Simulation summary

rhombohedral CdAlSbTe (R3m, no. 160)
functional: r2SCAN+rVV10
formation energy per atom: -0.36 eV per atom

Mn5O8 (C2/m)
functional: r2SCAN+U
formation energy per atom: -1.98 eV per atom

tetragonal Cu₂IBr (I4̄2d, no. 122)
functional: r²SCAN
volumetric mass density: 5.58 g/cm3
decomposition energy (negative if stable): 39 meV atom⁻¹
E_coh: 2.85 eV per atom

rock-salt MgPo
functional: HSE
remark: without spin-orbit coupling
calculated bandgap: 0.47 eV

orthorhombic MoFe₃Al₆Si₂ (C222, no. 21)
functional: r²SCAN
shear modulus: 98.8 GPa
Young modulus: 240 GPa

RbLuCl3 (P63/mmc)
functional: HSEsol
volumetric mass density: 4.30 g/cm3
decomposition energy (negative if stable): 191 meV atom⁻¹

monoclinic Ga₂TiS₅ (C2/m, no. 12)
functional: r2SCAN+rVV10
formation energy per atom: -1.04 eV per atom

tetragonal BaMnO₂(110) slab (I4̄2d, no. 122)
functional: r²SCAN
γ_surf: 0.63 J/m2

rhombohedral Mg₃SeO₆ (R3̄, no. 148)
functional: diffusion Monte Carlo on cohesion (with LDA's fixed nodes, against r2SCAN)
DMC correction to the cohesive energy: -0.08 eV per atom

tetragonal Ti₆Al₂N (I4/mmm, no. 139)
functional: PBEsol+DMFT at 600 K with a fixed double counting, paramagnetic
calculated paramagnetic-phase band gap from dynamical mean-field theory: 0.0 eV
mass enhancement m*/m from DFT+DMFT: 1.30
linear specific-heat coefficient γ (DMFT, per f.u.): 32.9 mJ/(mol K²)
max. local √⟨m_z²⟩ (DMFT): 1.64 μ_B
max. long-lived local moment m_z (DMFT, PM phase): 0.20 μ_B

hexagonal MgCoC (P6₃/mmc, no. 194)
functional: r²SCAN
volumetric mass density: 4.61 g/cm3
decomposition energy (negative if stable): 301 meV atom⁻¹
E_coh: 4.38 eV per atom
DOS at the Fermi level: 0.53 per eV per atom

Li2AgF6 (C2/m)
functional: r²SCAN
K_0: 58 GPa